First-principles data

HfTiCo2B6 [Amm2], 1 + 1 superlattice | PBEsol | volume 9 Å³/atom